In the lab, NaBr (Fm-3m) shows a surface energy of 0.178 J/m² ((001) face, extrapolated to 0 K, cleavage or contact angle). Calculations on the (110) surface of rock-salt NaBr (Fm-3m) (16.7 Å film) with r²SCAN (remark: doubtful: it includes the strain energy of another functional's geometry) yield a γ_surf of 0.3 J m-2.
With r²SCAN, we obtain for an Al substitutional on Cu (site 1 of 5) in monoclinic Cu5 Mg1 S6 (Cm) (20% Al) an electronic density of states near the Fermi level (within about 0.4 eV) of 0.611 states/eV per atom.
Calculations on an ultrathin sheet of Bi1 Sb1 Te3 with LDA yield a conduction band minimum below the vacuum level of 4.6 eV.
Calculations on the (11-20) surface of WMoN2 (P63/mmc) (5.7 Å film) with PW91 (remark: doubtful: it includes the strain energy of another functional's geometry) yield a γ_surf of 2.4 J m-2.